DFT results

Compound, Symmetry, Case, Theory, Remark, E_vac − EF [eV]
CuSnSb2, I-42d, "(110) surface, 4.3 Å film", DFT-LDA, -, 4.85
La3Zn2Sn2, "Immm, #71", "(100) surface plane, 8.9 Å thin film", r2SCAN+SOC, -, 3.26
PdSn, -, "(110) surface slab, roughly 10 Å in thickness, outermost Sn sites occupied by Si", rev-vdW-DF2, -, 4.54
Ru4Ir5, "I4/mmm, #139", "(110) surface plane, 11.4 Å thin film", HSE06 hybrid DFT, -, 5.46
LaAgInGa, "F-43m, #216", "(110) surface plane, 10.0 Å thin film", MS-B86bl, -, 3.36
MnFe6Al5, "Cmmm, #65", "(010) surface plane, 6.0 Å thin film", r2SCAN meta-GGA, doubtful, 4.62
Ta3Mo, "Pmma, #51", "(100) surface plane, 9.2 Å thin film", vdW-DF-cx, -, 4.37
Ta2Pt4Ni3, C2/m, "(001) surface, 15.1 Å film", r2SCAN meta-GGA, -, 4.80